DFT results

formula & space group & functional & result \\
\hline
Cs$_{4}$Fe$_{3}$F$_{10}$ & Cmce & hybrid DFT (HSE06) & theoretical least direct gap 3.78 eV \\
ZrRhPtIn & F$\bar{4}$3m & DFT (r2SCAN) & plasma frequency 4.79 eV; rms Fermi velocity 5.28 ×10⁵ m/s; resistivity times mean free path 11.6 ×10⁻¹⁶ Ω m² \\
Cu$_{2}$AgZn$_{2}$Al$_{2}$ & C2/m & DFT (r2SCAN) & interband ε2 (3 eV) 9.4; interband ε2 (5 eV) 5.2 \\
CuVCl$_{4}$ & P2/m & hybrid DFT (HSE06) & theoretical least direct gap 0.33 eV \\
SrMg11Au & C2/m & DFT (r2SCAN) & elastic constant (C44) 37.5 GPa; elastic constant (C55) 23.3 GPa; elastic constant (C66) 18.1 GPa; elastic constant (C15) 1.2 GPa; elastic constant (C25) -5.6 GPa; elastic constant (C35) -0.9 GPa \\
Ta$_{2}$NiGa$_{3}$ & P6$_{3}$/mmc & DFT (r2SCAN) & interband ε2 (0.5 eV) 48; interband ε2 (0.75 eV) 52; interband ε2 (1 eV) 43; interband ε2 (1.25 eV) 29; interband ε2 (1.5 eV) 21; interband ε2 (2 eV) 19 \\
K3YPu2Te6 & C2/m & hybrid DFT (HSE06) & theoretical band gap 2.06 eV \\
V$_{3}$Zn$_{2}$N & P4$_{1}$32 & DFT (r2SCAN) & mean Bader basin volume (V) 10.4 Å³; mean Bader basin volume (Zn) 14.2 Å³; mean Bader basin volume (N) 9.9 Å³ \\
Ag$_{3}$AsS$_{3}$ & C2/c & DFT (r2SCAN) & electrons per atom (filled shells, Ag 4d) 9.8; band centre from the valence band top (filled shells, Ag 4d) -3.38 eV; electrons per atom (filled shells, As 4s) 1.8; band centre from the valence band top (filled shells, As 4s) -10.73 eV; electrons per atom (filled shells, As 4p) 2.8; electrons per atom (filled shells, S 3p) 4.7 \\
Cs$_{2}$LiPuF$_{6}$ & Fm$\bar{3}$m & hybrid DFT (HSE06) & theoretical least direct gap 4.07 eV \\
BaMnF$_{5}$ & P2$_{1}$2$_{1}$2$_{1}$ & hybrid DFT (HSE06) & theoretical band gap 3.74 eV \\
PdAuF$_{5}$ & P$\bar{1}$ & DFT (r2SCAN) & magnetic moment 0.00 μB per atom \\